atomic H adsorbed on Al-terminated RuAl(100) precovered with 1.9 chd per nm², 1.61 nm² cell, chd: 1,3-cyclohexadiene
functional: optB88-vdW//rev-vdW-DF2
remark: the same calculation in rev-vdW-DF2 missed its lab check on clean surfaces; the program warned about an electronic state
formation energy relative to H2(g): -0.19 eV